According to PBEsol, a rocksalt SrO/BaO (110) superlattice (1/1 cation-layer stacking, stress-free) (remark: not checked against measurements) has an energy relative to 0.5 rock-salt SrO + 0.5 rock-salt BaO of 90.6 meV per formula unit.